DFT results

Calculations on a slab model of the orthorhombic Pca21 HfO2 (111) surface (free-standing, 5 cation layers) (polar axis [001], F-substituted surfaces, 2 O per 45 Å² on each face exchanged for 2 F apiece) with r2SCAN+rVV10 (remark: not checked against measurements; it may have no barrier to the lower form; only metastable) yield a mean bond length of F bound to 3 cations (inside the film) of 2.29 Å and a mean Bader charge of F bound to 3 cations (inside the film) of -0.80 e.

With r2SCAN+rVV10, we obtain for a free-standing (-111) slab of monoclinic (P21/c) Hf0.5Zr0.5O2 with 3 cation layers (ordering: alternating Hf/Zr planes, surface substitution: O → 2 F, substitutions per face per cell: 4, cell area: 44 Å²) (remark: not checked against measurements) a mean bond length of F bound to 3 cations (inside the film) of 2.31 Å and a mean Bader charge of F bound to 3 cations (inside the film) of -0.80 e.